[RPBE//r2SCAN+rVV10] clean Ru(10-10) surface, RuO4 adsorbed, surface cell area 0.92 nm² (remark: not checked against measurements; a bond of the adsorbed molecule is much longer than in the gas; its electronic state is in doubt; r2SCAN+rVV10's magnetism here may be an artefact): molecular adsorption energy (negative if bound) = -5.18 eV
[optB88-vdW//r2SCAN+rVV10] TiN(111), with a full layer of O in the places of the next N, and H on one O in three, carrying the product of Ru(chd)(CO)3 → Ru(chd)(CO)2* + CO, reaction Ru(chd)(CO)2* + H2 → RuH(CO)2(chd·H)* (and then RuC8H10O2 leaves to the gas), surface cell area 0.93 nm² (remark: not checked against measurements): reaction energy (from the separated reactants to the adsorbed products) = -0.35 eV, reaction energy (from the separated reactants to the separated products) = 0.69 eV, desorption energy of the gaseous product = 1.05 eV
[transition-state theory on HSE06-D3(BJ)//r2SCAN+rVV10] hydroxylated monoclinic HfO2(-111) slab with a terminal OH density of 2.3 nm⁻² and a bridging OH density of 2.3 nm⁻², reaction O-[C3H9Si]* + HfCl4 → O-HfCl3* + [C3H9Si]Cl at a full inhibitor layer of (dimethylamino)trimethylsilane (bound by SiMe3(NMe2) + H* → SiC3H9* + C2H7N; 3.1 per nm²), 1.31 nm² supercell, gas pressure 10 Pa (remark: not checked against measurements; a higher saddle may lie on the way; with estimated vibrations): log10 of the net rate per site in s⁻¹, ignoring competing reactions (150 °C) = -24.2, log10 of the net rate per site in s⁻¹, ignoring competing reactions (250 °C) = -19.9, log10 of the net rate per site in s⁻¹, ignoring competing reactions (350 °C) = -16.9
[transition-state theory on r2SCAN+rVV10] dried amorphous SiO2, with strained, exposed Si and 1.4 free OH per nm², bis(ethylcyclopentadienyl)ruthenium adsorbed on a full inhibitor layer of aniline (bound by aniline → C6H6N* + H*; 1.4 per nm²), less one molecule per cell,, 1.45 nm² cell (remark: not checked against measurements; crowded by its periodic images; one patch of a glass that a learned potential made; the slab has a lower form; with estimated vibrations): Arrhenius activation energy of molecular desorption (250 °C) = 1.00 eV, log10 of the prefactor of molecular desorption in s⁻¹ (250 °C) = 18.2, log10 of the rate constant of molecular desorption in s⁻¹ (150 °C) = 6.4, log10 of the rate constant of molecular desorption in s⁻¹ (250 °C) = 8.6, log10 of the rate constant of molecular desorption in s⁻¹ (350 °C) = 10.2
[transition-state theory on r2SCAN+rVV10] clean W(110) surface, reaction MoCl5 → MoCl5* (between the inhibitors) at a full inhibitor layer of butanethiol (bound by BuSH → C4H9S* + ½ H2; 6.1 per nm²), less one molecule per cell,, 1.48 nm² supercell, gas pressure 10 Pa (remark: not checked against measurements; from a constrained structure, not a true saddle; the adsorbed precursor is ionized, so this holds only at about one per cell; the inhibitors move aside, over an unknown barrier; the reference layer relaxed to a lower form; the top may be a constrained point on the way into the layer; with estimated vibrations): Arrhenius activation energy of the reaction from the adsorbed state (400 °C) = 0.62 eV, log10 of the prefactor of the reaction from the adsorbed state in s⁻¹ (400 °C) = 12.2, log10 of the rate constant of the reaction from the adsorbed state in s⁻¹ (400 °C) = 7.5
[transition-state theory on optB88-vdW//r2SCAN+rVV10] bare Cu(111), reaction Ir(MeCp)(chd) → Ir(chd)* + MeCp* (Ir(MeCp)(chd) = (1,3-cyclohexadiene)(methylcyclopentadienyl)iridium) at a full inhibitor layer of aniline (bound by aniline → C6H6N* + ½ H2; 5.4 per nm²), 1.48 nm² cell, gas at 10 Pa (remark: not checked against measurements; a surface atom is drawn up, over an unknown barrier; from a constrained structure, not a true saddle; the final products' energy is unknown; with estimated vibrations): log10 of the net rate per site in s⁻¹, ignoring competing reactions (150 °C) = -32.4, log10 of the net rate per site in s⁻¹, ignoring competing reactions (250 °C) = -26.4, log10 of the net rate per site in s⁻¹, ignoring competing reactions (350 °C) = -22.2